Computed values

Task: estimate the rev-vdW-DF2 result for the reaction Mo(C6H6)2* → Mo(cyclo[CCHCHCHCHCH])(C6H6)* + H* on Mo(110) precovered with 1.7 C6H6 per nm² (1.75 nm² cell) (remark: this method missed its lab check on clean surfaces' barriers; any barrier to entering the layer is left out).
Answer: ETS relative to the gas-phase reactant -0.82 eV

Task: estimate the RPBE//rev-vdW-DF2 result for the reaction NH3* → NH2* + H* on Ru(0001) precovered with 1.3 dmpd per nm² (1.59 nm² cell, dmpd: 2,4-dimethylpentadienyl) (remark: any barrier to entering the layer is left out).
Answer: ETS relative to the gas-phase reactant 0.88 eV

Q: What does r²SCAN+rVV10//rev-vdW-DF2 give for MoCl5(ads) → MoCl4(ads) + Cl(ads) on MoSi2(112) (tetragonal, Si termination, H precoverage 7.3 nm⁻²) (lateral cell area: 1.24 nm²) (remark: the same calculation in rev-vdW-DF2 missed its lab check on clean surfaces' barriers; the surface itself rearranges; the layer rearranges into a higher form than its reference, and a lower one may exist)?
A: The ETS relative to the gas-phase reactant is -2.17 eV.

Task: estimate the optB88-vdW//rev-vdW-DF2 result for the reaction AlHF2* → AlHF* + F* on Ir(111) (remark: the same calculation in rev-vdW-DF2 missed its lab check; the barrier may be too low, as DFT didn't follow the whole path; the barrier may be far too high, as the path may not begin at the reactant's lowest pose).
Answer: ETS relative to the gas-phase reactant -0.04 eV